Tc2CrC2 (space group P63/mmc), (20-25)-oriented surface, spin polarization neglected by GGA-PBEsol → surface energy 3.61 J m-2